formula  system  theory  remark  result
a-Hf0.5La0.5O1.27N0.32 on top of In2AsP  -  r2SCAN  a learned potential made the glass; this method failed its lab check  dielectric layer mass density 7.418 g/cm³; high-frequency dielectric constant of the insulator 4.586
Co in place of Ti at the interface of C54-TiSi2(010) on Si(001)  1.35×10¹⁴ per cm²  HSE06  another sort of site lies lower; the contact is strongly strained; an idealized interface; the same calculation in r2SCAN failed its lab check  energy change on moving the dopant from bulk C54-phase TiSi2 to the interface -1.38 eV
amorphous SiO2/largely crystalline HfO2 with a layer of La-Sr oxide containing 50% La and 50% Sr  -  r2SCAN with HSE06's opening  a learned potential made the glass  calculated VBM-to-CBM gap of the slab 4.798 eV
crystalline HfZrN2/a-ZrO2, interfacial oxygen 2 nm⁻²  -  r2SCAN  a learned potential made the glass  vacuum work function of the electrode cleaved from the insulator 4.644 eV; work of adhesion Wad for rigid separation 4.552 J/m^2